Calculated properties

K2ZnGeCl6 [R3] | r2SCAN+SOC | atomic volume: 31.9 Å^3/atom